DFT results

## gaseous RuH(OSi(NH2)3)(C6H6)
ωB97X-D3(BJ) results
total dipole moment: 3.89 D

## the gas-phase dissociative ionization e⁻ + NHF → NF + H⁺ + 2 e⁻
PBE0-D3(BJ)//ωB97X-D3(BJ) results
remark: not checked against measurements
thermodynamic threshold (T = 0 K): 16.72 eV

## amorphous SiO2 with 4.1 OH per nm², reaction O-H* + O-Hf(NEt2)3* → (O)2Hf(NEt2)2* + HNEt2 (later ligand exchange; following O-H* + Hf(NEt2)4 → O-Hf(NEt2)3* + HNEt2; the grafted Hf is bonded to one O of the surface), 1.45 nm² cell
rev-vdW-DF2//r2SCAN+rVV10 results
remark: not checked against measurements; one patch of a glass that a learned potential made
reaction energy including product desorption, at the best site found: -0.16 eV

## 4H-carborundum, Be incorporated on the C sublattice, at the k site of C, total magnetic moment 2 μ_B for q = 0 and 1 μ_B for q = -1
DD-r2SCAN results
remark: the same atoms are lower as another defect; the spin is unsure; from an extrapolated curve; such barriers missed their lab check, and real ones can be far lower
classical e⁻ capture barrier (CCD curve crossing, q_initial = 0): 0.92 eV
E_b,p (classical, CC diagram, q = -1 before capture): 1.11 eV